First-principles data

formula  symmetry  system  theory  computed direct gap E_g,dir [eV]
CdHgMgTe4Zn  Pmm2, orthorhombic  [010] axis strained uniaxially by -1%  mBJ  1.468